tetragonal EuCuGa3 intermetallic (I4mm, no. 107) by r2SCAN meta-GGA => unscreened Drude plasma energy 4.48 eV, lowest plasmon energy 13.39 eV, localized surface plasmon resonance quality factor −ε1/ε2 at 633 nm 0.23, solar absorptance of an opaque sample 36 %, daylight transmission at 10 nm thickness 24 %, width of the photon-energy range with hyperbolic dispersion 0.00 eV
Ca2Pd6Sn (P-3m1) by r2SCAN meta-GGA => unscreened Drude plasma energy 4.34 eV, minimum principal-axis bare plasma energy ħω_p,min 3.71 eV, localized surface plasmon resonance quality factor −ε1/ε2 at 633 nm 0.30, solar absorptance of an opaque sample 40 %, daylight transmission at 10 nm thickness 29 %, width of the photon-energy range with hyperbolic dispersion 0.00 eV
monoclinic Pd8GaAl2 intermetallic (C2/m, no. 12) by r2SCAN meta-GGA => unscreened Drude plasma energy 5.20 eV, minimum principal-axis bare plasma energy ħω_p,min 4.92 eV, localized surface plasmon resonance quality factor −ε1/ε2 at 633 nm 0.39, solar absorptance of an opaque sample 35 %, daylight transmission at 10 nm thickness 28 %, width of the photon-energy range with hyperbolic dispersion 0.00 eV
cubic niobium rhodium antimonide NbRhSb (F-43m, no. 216) by r2SCAN meta-GGA => unscreened Drude plasma energy 2.70 eV, lowest plasmon energy 15.14 eV, solar absorptance of an opaque sample 56 %, daylight transmission at 10 nm thickness 25 %, avg. Im ε_inter for λ from 800 to 2500 nm 13
tetragonal strontium tin antimonide SrSnSb2 (I4/mcm, no. 140) by r2SCAN+rVV10 => unscreened Drude plasma energy 1.74 eV, lowest plasmon energy 13.50 eV, threshold photon energy ħω_ib for interband absorption 0.56 eV, solar absorptance of an opaque sample 54 %, daylight transmission at 10 nm thickness 20 %, width of the photon-energy range with hyperbolic dispersion 0.00 eV
tetragonal yttrium nickel gallium germanide Y2Ni3GaGe4 (P-4m2, no. 115) by r2SCAN meta-GGA => unscreened Drude plasma energy 4.48 eV, minimum principal-axis bare plasma energy ħω_p,min 2.98 eV, lowest plasmon energy 16.45 eV, solar absorptance of an opaque sample 46 %, daylight transmission at 10 nm thickness 26 %, width of the photon-energy range with hyperbolic dispersion 0.00 eV
YMg4Au (P-62m) by r2SCAN meta-GGA => unscreened Drude plasma energy 3.55 eV, minimum principal-axis bare plasma energy ħω_p,min 2.90 eV, lowest plasmon energy 10.61 eV, localized surface plasmon resonance quality factor −ε1/ε2 at 633 nm 0.54, solar absorptance of an opaque sample 31 %, daylight transmission at 10 nm thickness 27 %
orthorhombic ordered Mg2.5Zn0.5Al (Cmcm, no. 63) by r2SCAN meta-GGA => unscreened Drude plasma energy 6.25 eV, minimum principal-axis bare plasma energy ħω_p,min 5.31 eV, lowest plasmon energy 12.24 eV, localized surface plasmon resonance quality factor −ε1/ε2 at 633 nm 2.5, solar absorptance of an opaque sample 11 %, daylight transmission at 10 nm thickness 18 %